First-principles data

| crystal | space group | functional | result |
|---|---|---|---|
| Ag2MgSiTe4 | I-42m, No. 121 | DFT-r2SCAN | density 5.17 g/cm³; energy above competing phases 17 meV/atom; cohesive energy 2.98 eV/atom |
| Sc6As5Te | C2/m, No. 12 | DFT-PBEsol | density 5.20 g/cm³; energy above competing phases 17 meV/atom; states at Fermi level 0.21 per eV per atom |
| Ca3Ti2Si3O12 | Ia-3d | DFT-r2SCAN | density 3.64 g/cm³; energy above competing phases -18 meV/atom; cohesive energy 6.46 eV/atom |
| paraelectric PbBi2Nb2O9 | - | DFT-r2SCAN | density 8.38 g/cm³; energy above competing phases 29 meV/atom; cohesive energy 5.40 eV/atom |
| ReOsC | P63mc | rev-vdW-DF2 | density 18.69 g/cm³; energy above competing phases 231 meV/atom; states at Fermi level 0.41 per eV per atom |
| ZnBe2Te3 | Imm2, No. 44 | r²SCAN+rVV10 | density 5.34 g/cm³; energy above competing phases 9 meV/atom; cohesive energy 3.30 eV/atom |
| CaGe2O3 | Pnma, No. 62 | r²SCAN+rVV10 | density 4.04 g/cm³; energy above competing phases 202 meV/atom; cohesive energy 5.11 eV/atom |
| Ba3Ag2Au3 | P-62m, No. 189 | r²SCAN+rVV10 | density 8.28 g/cm³; energy above competing phases 38 meV/atom; cohesive energy 3.61 eV/atom; states at Fermi level 0.39 per eV per atom |